First-principles data

Cu3VO6 [Cmc2_1, No. 36] | r2SCAN meta-GGA | K_0 60 GPa